Calculated properties

Calculations on hafnium trialuminide (HfAl$_3$) [Pm$\bar{3}$m, cubic] (at 12 GPa) with DFT-PBEsol (remark: without LO-TO splitting) yield a top optical phonon of 372 cm-1.

Calculations on rubidium thallium indium selenide (RbTlIn$_2$Se$_2$) [P$\bar{1}$, triclinic] with SOGGA yield an energy of formation of -0.52 eV/atom.

With DFT-r2SCAN, we obtain for intermetallic TaFeAuAl [F$\bar{4}$3m, cubic] (remark: not the ground state) a density of states within about 0.2 eV of the Fermi level of 0.451 states/eV per atom, a mean Fermi velocity of 4.677 10⁵ m/s, a spin polarisation near the Fermi level of -44.51 % and a largest spin moment on one atom of 2.260 μB.

With LDA (VWN), we obtain for intermetallic MgMnPt$_2$ [Pmmm, orthorhombic] (at 3 GPa) a net moment of 0.00 μB/atom.